{"compound": "perovskite GdScO3", "system": "+2% uniaxial strain along [100]", "method": "PBEsol", "longest center-to-vertex distance in the Sc coordination polyhedron [Å]": 2.121, "average strain perpendicular to the loading direction [%]": -0.656}